Simulation summary

We ran r2SCAN on Na impurity in dititanium nitride (Ti2N) (space group P4_2/mnm) (element-rich limits at μi = μi(pure element) or where a vacancy formation energy reaches zero, other compounds neglected) (remark: not checked against measurements) and found that its equilibrium interstitial diffusion activation energy Q in the Ti-rich limit, measured from its lowest-energy site is 2.51 eV and its equilibrium interstitial diffusion activation energy Q in the N-rich limit, measured from its lowest-energy site is 4.71 eV. When monoclinic (P21/c) Hf0.5Zr0.5O2 (clamped to the polar phase's (011) plane at -1% biaxial strain, in its own lowest orientation, one quasi-random Hf16Zr16O64 cell) is calculated with r2SCAN+rVV10 (remark: not checked against measurements), the total energy difference with respect to the Pca2_1 ferroelectric film is 16.7 meV per formula unit. When wurtzite Al0.75Sc0.25N with O on 6.25% of the anion sites and compensating vacancies on 2.08% of the cation sites ((0001) film at +2% biaxial strain, one quasi-random Al35Sc12N45O3 cell, uniform polarization reversal through the layered hexagonal structure) is calculated with HSE06 on r2SCAN+rVV10 geometries, the computed electronic band gap (at the transition state) is 3.1 eV. We ran LAK on r2SCAN geometries on an In atom (with a share of the trapped electrons; neighbours O at 2.08, 2.19, 2.25 and 2.64 Å; nearest metal Ga at 2.58 Å; 3.75 Å from the defect) at interstitial H (charge -1; as a hydroxyl; nearest metals Zn at 2.4 Å, Ga at 2.5 Å, Ga at 2.5 Å, Ga at 2.6 Å and Zn at 3.3 Å) in amorphous In-Ga-Zn-O (In:Ga:Zn = 2:1:3) (remark: such values missed their lab check, which had only other elements; a learned potential made the glass; metals trap two of the electrons, and in HSE06 such forms are almost never as stable as charge +1; includes a lasting rearrangement of the glass) and found that its ¹¹⁵In quadrupolar coupling constant C_Q is -482 MHz and its EFG asymmetry parameter η is 0.42. When a 4-atom bismuth cluster adsorbed on the hydrogen-passivated 4H-SiC(0001) surface (one H per outermost Si) (most favorable adsorption geometry found, cluster unreacted with the surface) is calculated with rev-vdW-DF2 (remark: the same calculation in r2SCAN+rVV10 missed its lab check; rests on an intact structure that is metastable against reacting with the surface), the binding energy per atom relative to isolated adatoms (positive = bound) is 2.18 eV and the energy to remove one atom from the cluster as an isolated adatom is 3.61 eV. When wurtzite AlN co-doped with Mg (37.5% of cation sites) and W (12.5% of cation sites) (zero stress, single Al24Mg18W6N48 SQS, lowest-energy unconstrained switching path found, 48 f.u. reversed) is calculated with HSE06 on r2SCAN+rVV10 geometries (remark: a structure has almost no gap, so the k-mesh may be too coarse), the computed electronic band gap (at the transition state) is 0.4 eV. We ran r2SCAN+rVV10//rev-vdW-DF2 on the reaction W((CH3)3CN)2(N(CH3)2)2* → W((CH3)3CN)(N(CH3)2)2* + (CH3)3CN* on Si-terminated tetragonal WSi2(112) (remark: the same calculation in rev-vdW-DF2 missed its lab check) and found that its activation energy from the adsorbed reactant is 2.29 eV and its saddle-point energy with respect to the gaseous reactant is -1.32 eV. We ran r2SCAN on a Li interstitial neighboring Sc on the Ga site (Li_i–Sc_Ga) in wurtzite gallium nitride (charge state +1) and found that its q_Bader(N) for one atom 4.4 Å from the defect center is -1.62 e. When the reaction CH2CH2CO* + O* → CHCH2CO* + OH* on Ir(100) is calculated with optB88-vdW//rev-vdW-DF2 (remark: not checked against measurements), the reaction energy for separately adsorbed reactants and products is -0.21 eV. We ran PBEsol on diffusion of the pair of substitutional C and a vacancy on N sites along the (11-21) twin boundary in WC-type TaN (remark: not checked against measurements) and found that its defect formation energy at the boundary minus that of the same defect in bulk TaN is -1.46 eV. We ran LAK on r2SCAN geometries on InAs (F-43m) with F on 3.12% of the As sites (5.6×10²⁰ cm⁻³) (periodic array of neutral dopants, at the undoped r2SCAN+rVV10 lattice, site symmetry mm2, no spin-orbit coupling) (remark: not checked against measurements) and found that its VBM shift upon doping, with host-core alignment is -0.067 eV, its Bloch character retained by the valence band edge is 87 %, its F character at the top of the valence band is 0.3 %, its CBM energy of the doped crystal relative to the pristine CBM, after alignment at the host cores is 0.246 eV, its Bloch spectral weight of the CB edge is 77 % and its CBM weight on F is 0.3 %. When an O atom (bonded to 3 Ga at 1.81 to 1.93 Å) in amorphous indium-gallium oxide (1:5 In:Ga) (pristine, quenched model 4) is calculated with r2SCAN with semicore states (remark: such values missed their lab check; a learned potential made the glass), the ¹⁷O quadrupole coupling constant (C_Q) is 4.27 MHz. When La on Zr's site next to interstitial H in HfZrO4 (space group Pc) (polar orthorhombic phase, Hf and Zr in alternate (001) planes, charge -1, spin 1/2, about C1 symmetry, nucleus: Hf with 7 O at 2.06 to 2.23 Å, 3.37 Å from the atom with the most spin) is calculated with PBEsol on HSE06 geometries (remark: this charge is never the stable one), the Voronoi spin population of the atom is 0.029 electrons. We ran r2SCAN+rVV10 on H2O2 on hydroxylated wurtzite ZnO(0001) (5.6 bridging OH/nm²) (coverage 0.92 per nm², reacted: split into O2H (on Zn) and H (on O), 1 O-H bond opened) (remark: not checked against measurements; the slab has an unscreened polarization field; other products may be lower) and found that its adsorption energy of the reacted state relative to the gas-phase molecule (negative if exothermic) is -1.72 eV. When a surface Co atom (bonded to 7 Si, and to W of the adsorbate; 0.7 Å below the adsorbate-free surface's top heavy atom) beside intact adsorbed WOCl4 on bare CoSi2(111), ending in a Si-Co-Si trilayer (coverage 0.91 per nm²) is calculated with r2SCAN ΔSCF on r2SCAN+rVV10 geometries (remark: its lab check passed, but had no case like this; partly dissociated, with a bond stretched by over 18%; its calibration, in a metal, may not carry over; at best metastable, as a reacted form is lower), the BE(Co 2p3/2) relative to the Fermi edge with single-line experimental calibration is 778.53 eV. We ran r2SCAN on InGaZnO4 (R3m) with Re on 11.1% of the In sites (1.4×10²¹ cm⁻³) (crystal with Ga and Zn in separate layers, periodic array of neutral dopants, at the undoped r2SCAN lattice, no spin-orbit coupling) (remark: not checked against measurements) and found that its EF − EC (undoped host with the same number of electrons in jellium) is 1.344 eV. We ran r2SCAN+rVV10 on a Pca2_1 Hf0.5Zr0.5O2 (010) slab in vacuum (6 cation layers) (polar axis c, Hf and Zr in alternate planes, 2×1 cell, bare, doped with 1 Si for Hf per 53 Å² cell, dopants in the middle layers) (remark: not checked against measurements) and found that its average effective coordination number of Si is 4.9, its ⟨d_bond⟩ of Si is 1.740 Å, its avg. Si partial charge (Bader) is 3.21 e and its mean per-bond change in bond vector at large distances from the dopants is 0.15 Å. We ran HSE06 on r2SCAN geometries on a Ga atom (bonded to 4 O; 3.44 Å from the defect) at an O vacancy holding one H (charge +1; as H on metal; the missing O was bonded to 2 In and 2 Ga; nearest metals Ga at 1.8 Å, Ga at 2.1 Å, In at 2.5 Å, In at 2.6 Å and In at 3.6 Å) in amorphous In-Ga-Zn-O (In:Ga:Zn = 3:2:1) (remark: such values missed their lab check; a learned potential made the glass) and found that its ⁷¹Ga quadrupolar coupling constant C_Q is 18.1 MHz. When CH3CH2I* → CH2CH2I* + H* on Mo(110), 1.1 C6H5CH3 per nm² precoverage (supercell area of 1.75 nm²) is calculated with optB88-vdW//rev-vdW-DF2 (remark: the same calculation in rev-vdW-DF2 missed its lab check on clean surfaces' barriers; an adsorbed state may be short-lived; the path may rise further; only an estimate, as no saddle converged; further bonds break past the saddle; the top lies below the separated reactants or products), the activation energy of the reverse reaction from the separately adsorbed products is -0.05 eV. When O-vacancy defect near the interface between Al2SiO5 and GaN(0001) (3.3 Å into amorphous Al2SiO5 from interface 2 (N face, (000-1), of GaN against Al2SiO5), site bonded to 1 Al + 1 Si) is calculated with HISS (remark: one site in one model; a nearby site is lower; a lower state of another sort isn't counted; includes a wider rearrangement of the stack; a lower structure may be missing; the same calculation in HSE06 missed its lab check), the trap energy ET − EV for the +2/0 transition, with respect to the GaN valence band is 3.11 eV. We ran r2SCAN ΔSCF on r2SCAN+rVV10 geometries on a C atom (bonded to H and 2 C) of intact adsorbed acetylacetone (enol) on hydroxylated m-HfO2(-111) with 2.3 terminal OH, 2.3 bridging OH and 2.3 H2O per nm² (coverage 0.76 × 10¹⁴ cm⁻²) (remark: its lab check passed, but had no case like this; at best metastable, as a reacted form is lower) and found that its EB(C 1s) (adsorbate-free surface E_vac = 0, calibrated to one experimental line) is 290.37 eV. We ran rev-vdW-DF2 on gaseous C8H18S2Te (SMILES CC(C)(C)S[Te]SC(C)(C)C) (from the crystal with space group C2/c, 2 formula units per primitive cell) and found that its total dipole moment is 0.60 D, its lowest harmonic vibrational wavenumber is 31 cm⁻¹ and its Te-S bond length (avg.) is 2.398 Å. When a C atom (bonded to H, 2 C and La; one of 12 alike) of intact adsorbed La(iPrCp)3 on α-cristobalite SiO2(101) with 4.9 single silanols per nm² (coverage 0.61 per nm²) is calculated with PBEsol ΔSCF on r2SCAN+rVV10 geometries (remark: not checked against measurements; less sure, as electrons probably drifted into a level that the hole pulls down), the core-level C 1s binding-energy shift (relative to C bonded to H, 2 C and La in gaseous La(iPrCp)3, a mean over 12 such atoms) is -0.42 eV. We ran r2SCAN on Ga2O3 (space group R-3c) (corundum-type structure, in tension along [0001], other stresses relaxed) (remark: past the first instability in r2SCAN) and found that its lateral strain in the [2-1-10] direction at 12.5% elongation is -2.3 %, its lateral strain in the [2-1-10] direction at 15% elongation is -2.6 %, its lateral strain in the [2-1-10] direction at 17.5% elongation is -2.8 %, its lateral strain in the [2-1-10] direction at 20% elongation is -2.6 %, its lateral strain in the [2-1-10] direction at 21.2% elongation is -2.6 % and its lateral strain in the [2-1-10] direction at 22.5% elongation is -2.1 %.